Computed values

crystal  case  method  remark  quadrupole coupling C_Q of ¹⁷O [MHz]
amorphous InGaZnO4 with a low mass density of 4.75 g cm⁻³  O atom (bonded to 2 In and 1 Zn; 3.74 Å from the defect) at interstitial H (charge +1; as a hydroxyl; nearest metals Ga at 2.4 Å, In at 2.7 Å, Zn at 2.9 Å, In at 2.9 Å and Zn at 3.2 Å)  LAK on r2SCAN geometries  such values missed their lab check; a learned potential made the glass  4.64